When a surface N atom (bonded to 3 Al, and to W of the adsorbate; 0.1 Å above the adsorbate-free surface's top heavy atom; one of 2 alike) beside reacted W(NtBu)2(NMe2)2 (split into C10H24N3W (on Al and N) and C2H6N (on Al)) on bare, unpassivated (10-10) AlN (surface coverage 0.59 nm⁻²) is calculated with r2SCAN ΔSCF on r2SCAN+rVV10 geometries (remark: its lab check passed, but had no case like this; other products may be lower), the BE(N 1s) relative to E_vac of the surface prior to adsorption (single-line experimental calibration) is 401.30 eV, the N 1s CLS relative to the substrate component is 0.19 eV, the initial-state component of the N 1s binding energy shift with respect to the substrate line is 0.49 eV and the N 1s XPS shift due to final-state effects, measured from the substrate's own peak is -0.30 eV.